At the EAM (force field) level, PtFeNi6 in Fm-3m, no. 225 shows a V/N of 11.1 Å^3/atom.

As measured, Sn2Co (I4/mcm) has a = 6.361, c = 5.45 Å (tetragonal). According to PBEsol, Sn2Co in I4/mcm, no. 140 has a density of 9.249 g cm⁻³, a mean nearest-neighbour (NN) spacing of 2.702 Å, a lattice constant a of 6.274 Å, a lattice constant c of 5.407 Å and an average nearest-neighbor distance at the 15-coordinate Sn site of 3.121 Å.

At the PBEsol level, HfTiCr2N4 in P2/m, no. 10 shows a magnetization M of 0.51 μB per atom.

According to PBE, CdZn2PSb in P4mm, no. 99 has a V/N of 23.6 Å^3/atom.